W$_{2}$Mo$_{2}$NbCrC$_{6}$ (Cm) / DFT (PBEsol) / DOS within ~0.4 eV of E$_{F}$ 0.344 states/eV per atom
chromium bismuth selenide CrBiSe$_{2}$ (R-3m) / DFT (r2SCAN) / DOS within ~0.4 eV of E$_{F}$ 0.196 states/eV per atom / highest spin moment of any atom 2.994 μ_B
ordered Zr$_{0.25}$Ti$_{1.75}$N (Amm2), +1.6% [100] uniaxial strain / DFT (r2SCAN) / DOS within ~0.4 eV of E$_{F}$ 0.486 states/eV per atom / strain energy E$_{s}$ 3.794 meV atom⁻¹ / longitudinal stress in uniaxial tension (+) or compression (−) 5.950 GPa
Cu$_{4}$Cd$_{3}$PbBi$_{4}$ intermetallic (P-43m) / hybrid DFT (HSE06) / DOS within ~0.4 eV of E$_{F}$ 0.266 states/eV per atom
UFe4B (P6/mmm) / DFT (LDA) (remark: doubtful) / DOS within ~0.4 eV of E$_{F}$ 1.453 states/eV per atom / spin polarization around the Fermi energy -16.89 % / highest spin moment of any atom 1.152 μ_B
Mo$_{6}$Al$_{7}$ intermetallic (R-3m), +1% [0001] uniaxial strain / DFT (LDA) / DOS within ~0.4 eV of E$_{F}$ 0.583 states/eV per atom
Au$_{6}$In$_{5}$Bi intermetallic (R32), under uniaxial strain of +4.5% in the [1-100] direction, other dimensions fixed / r²SCAN+SOC / DOS within ~0.4 eV of E$_{F}$ 0.379 states/eV per atom
MnFe$_{4}$Pt$_{3}$Ni$_{4}$ intermetallic (Pmmm) / hybrid DFT (HSE06) (remark: doubtful: it relaxed to a cell whose proportions differ from the given one's by over 8%) / DOS within ~0.4 eV of E$_{F}$ 0.293 states/eV per atom / spin polarization around the Fermi energy -41.71 % / highest spin moment of any atom 4.182 μ_B
ordered SnS$_{1.5}$Se$_{0.25}$Te$_{0.25}$ (P3m1) / vdW-DF-cx / DOS within ~0.4 eV of E$_{F}$ 0.171 states/eV per atom
BaAg2 (Cmmm) / DFT (PBEsol) / DOS within ~0.4 eV of E$_{F}$ 0.439 states/eV per atom / G$_{VRH}$ 19.42 GPa / E$_{Hill}$ 50.49 GPa / maximum zone-centre vibrational frequency of the computational cell 145.1 cm-1 / Poisson's ratio (Hill) 0.300 / longitudinal sound velocity v$_{l}$ (polycrystalline) 3.158 km/s
Ge$_{6}$Si$_{5}$C$_{3}$ (Cm), at 4 GPa / BEEF-vdW / DOS within ~0.4 eV of E$_{F}$ 0.062 states/eV per atom
CuGa$_{3}$ intermetallic (P4$_{2}$/mnm) / DFT (PBEsol) / DOS within ~0.4 eV of E$_{F}$ 0.401 states/eV per atom
CuGeSiP$_{3}$ (Cm), ordering with Cm symmetry, 57% of pairs unlike / SOGGA11 / DOS within ~0.4 eV of E$_{F}$ 0.237 states/eV per atom
TaNb3Co4P4 (Pm), at 6 GPa / DFT (r2SCAN) / DOS within ~0.4 eV of E$_{F}$ 0.658 states/eV per atom
Ir$_{4}$Cu$_{5}$Al$_{3}$ intermetallic (P3m1) / DFT (PBEsol) / DOS within ~0.4 eV of E$_{F}$ 0.546 states/eV per atom
PtRhNiAl$_{3}$ intermetallic (P4mm) / hybrid DFT (HSE06) / DOS within ~0.4 eV of E$_{F}$ 0.268 states/eV per atom
MoPt$_{2}$Al$_{4}$ intermetallic (R-3m) / vdW-DF2 / DOS within ~0.4 eV of E$_{F}$ 0.643 states/eV per atom
ordered Hf$_{0.5}$Zr$_{0.5}$V$_{3}$Ge$_{2}$ (Amm2), using the HfZrTi$_{6}$Ge$_{4}$ cell parameters / hybrid DFT (HSE06) / DOS within ~0.4 eV of E$_{F}$ 0.352 states/eV per atom
FePtPd$_{14}$ intermetallic (Amm2) / HISS / DOS within ~0.4 eV of E$_{F}$ 0.382 states/eV per atom / spin polarization around the Fermi energy -60.66 % / highest spin moment of any atom 3.650 μ_B
ordered TaAs$_{0.5}$P$_{0.5}$ (Imm2), ordering with Imm2 symmetry, 50% of pairs unlike / DFT (LDA) / DOS within ~0.4 eV of E$_{F}$ 0.219 states/eV per atom
Ge2Cu3ZnO6 (P4mm) / rVV10 / DOS within ~0.4 eV of E$_{F}$ 0.344 states/eV per atom / spin polarization around the Fermi energy -5.18 %
ordered Hg$_{0.5}$Zn$_{0.5}$SnSb$_{2}$ (Aem2) / vdW-DF-cx / DOS within ~0.4 eV of E$_{F}$ 0.131 states/eV per atom
YMn2SnSi (I4mm), -1% uniaxial strain along [110] / DFT (PBEsol) / DOS within ~0.4 eV of E$_{F}$ 0.572 states/eV per atom / highest spin moment of any atom 2.181 μ_B / strain energy E$_{s}$ 1.102 meV atom⁻¹ / longitudinal stress in uniaxial tension (+) or compression (−) -1.907 GPa
MoSeTe (Pm), biaxially strained by -0.5% in the (001) plane / optB88-vdW / DOS within ~0.4 eV of E$_{F}$ 0.324 states/eV per atom